Computed values

We ran r²SCAN on Rh1 Sc1 Si1 (space group #62) and found that its avg. Bader vol. (Sc) is 10.6 Å^3, its avg. Bader vol. (Rh) is 21.0 Å^3 and its avg. Bader vol. (Si) is 16.1 Å^3.

When Bi3 Te8 Tl3 U1 (space group #166) is calculated with r²SCAN+rVV10, the avg. Bader vol. (Tl) is 31.6 Å^3, the avg. Bader vol. (Bi) is 26.8 Å^3, the avg. Bader vol. (U) is 23.3 Å^3 and the avg. Bader vol. (Te) is 43.0 Å^3.

When K3CdF6 (space group P21/c) is calculated with r²SCAN, the avg. Bader vol. (K) is 19.7 Å^3, the avg. Bader vol. (Cd) is 12.9 Å^3 and the avg. Bader vol. (F) is 17.6 Å^3.

We ran r²SCAN+U on Ag3 Ni3 O8 Te1 (space group #12) and found that its avg. Bader vol. (Ag) is 21.0 Å^3, its avg. Bader vol. (Ni) is 8.6 Å^3, its avg. Bader vol. (Te) is 8.6 Å^3 and its avg. Bader vol. (O) is 12.2 Å^3.

We ran r²SCAN+rVV10 on Pt2SnBi3 (space group Pm) and found that its avg. Bader vol. (Pt) is 24.4 Å^3, its avg. Bader vol. (Sn) is 23.0 Å^3 and its avg. Bader vol. (Bi) is 27.1 Å^3.

We ran r²SCAN+rVV10 on CsKCaCl4 (space group I4mm) and found that its avg. Bader vol. (Cs) is 38.5 Å^3, its avg. Bader vol. (K) is 24.5 Å^3, its avg. Bader vol. (Ca) is 12.4 Å^3 and its avg. Bader vol. (Cl) is 36.3 Å^3.

We ran r²SCAN+U on NiFeF4 (space group Pnc2) and found that its avg. Bader vol. (Ni) is 8.8 Å^3, its avg. Bader vol. (Fe) is 9.6 Å^3 and its avg. Bader vol. (F) is 12.8 Å^3.

We ran r²SCAN on Al2 Au8 Ga1 (space group #12) and found that its avg. Bader vol. (Au) is 20.6 Å^3, its avg. Bader vol. (Ga) is 13.1 Å^3 and its avg. Bader vol. (Al) is 6.2 Å^3.

We ran r²SCAN on Sc3RuPt2 (space group P-3m1) and found that its avg. Bader vol. (Sc) is 10.0 Å^3, its avg. Bader vol. (Ru) is 22.5 Å^3 and its avg. Bader vol. (Pt) is 25.2 Å^3.

We ran r²SCAN on Au6 Hf1 Zr2 (space group #12) and found that its avg. Bader vol. (Hf) is 13.2 Å^3, its avg. Bader vol. (Zr) is 13.4 Å^3 and its avg. Bader vol. (Au) is 21.6 Å^3.

When Au4 Mg5 Ni1 (space group #123) is calculated with r²SCAN, the avg. Bader vol. (Mg) is 5.6 Å^3, the avg. Bader vol. (Ni) is 23.5 Å^3 and the avg. Bader vol. (Au) is 29.0 Å^3.

When Au(AsF6)F (space group Imma) is calculated with r²SCAN, the avg. Bader vol. (Au) is 18.5 Å^3, the avg. Bader vol. (As) is 5.1 Å^3 and the avg. Bader vol. (F) is 14.8 Å^3.

We ran r²SCAN on Ag1 Au1 Cu1 Zn1 (space group #119) and found that its avg. Bader vol. (Cu) is 12.0 Å^3, its avg. Bader vol. (Ag) is 16.2 Å^3, its avg. Bader vol. (Au) is 19.9 Å^3 and its avg. Bader vol. (Zn) is 11.8 Å^3.

We ran r²SCAN on Cu2 Ga1 Y3 (space group #164) and found that its avg. Bader vol. (Y) is 16.8 Å^3, its avg. Bader vol. (Cu) is 24.8 Å^3 and its avg. Bader vol. (Ga) is 29.1 Å^3.

When Sc7Ru2Te2 (space group Imm2) is calculated with r²SCAN, the avg. Bader vol. (Sc) is 13.4 Å^3, the avg. Bader vol. (Ru) is 37.3 Å^3 and the avg. Bader vol. (Te) is 36.9 Å^3.

When gold(II) fluoride (space group #64) is calculated with r²SCAN+rVV10, the avg. Bader vol. (Au) is 19.0 Å^3 and the avg. Bader vol. (F) is 12.8 Å^3.

We ran r²SCAN on Ca2CoSn8 (space group P4/mmm) and found that its avg. Bader vol. (Ca) is 14.1 Å^3, its avg. Bader vol. (Co) is 15.2 Å^3 and its avg. Bader vol. (Sn) is 28.3 Å^3.

When Cu5 U1 (space group #216) is calculated with r²SCAN, the avg. Bader vol. (U) is 19.6 Å^3 and the avg. Bader vol. (Cu) is 13.4 Å^3.

We ran r²SCAN on Co7 Nb2 (space group #69) and found that its avg. Bader vol. (Nb) is 13.3 Å^3 and its avg. Bader vol. (Co) is 11.9 Å^3.

We ran r²SCAN+rVV10 on C₁₇H₈Br₂O₃ (space group #15) and found that its avg. Bader vol. (C) is 10.2 Å^3, its avg. Bader vol. (H) is 6.1 Å^3, its avg. Bader vol. (O) is 15.3 Å^3 and its avg. Bader vol. (Br) is 34.6 Å^3.

When lanthanum tetraboride (space group #127) is calculated with r²SCAN, the avg. Bader vol. (La) is 19.1 Å^3 and the avg. Bader vol. (B) is 9.3 Å^3.

We ran r²SCAN on Nb1 Ta5 W4 (space group #123) and found that its avg. Bader vol. (Ta) is 15.4 Å^3, its avg. Bader vol. (Nb) is 17.0 Å^3 and its avg. Bader vol. (W) is 19.1 Å^3.

We ran r²SCAN on Au1 La1 Pb1 (space group #194) and found that its avg. Bader vol. (La) is 24.0 Å^3, its avg. Bader vol. (Au) is 28.6 Å^3 and its avg. Bader vol. (Pb) is 30.8 Å^3.

When Br6 Cd1 Mg1 Pb1 (space group #163) is calculated with r²SCAN+rVV10, the avg. Bader vol. (Pb) is 25.5 Å^3, the avg. Bader vol. (Mg) is 6.0 Å^3, the avg. Bader vol. (Cd) is 16.9 Å^3 and the avg. Bader vol. (Br) is 37.1 Å^3.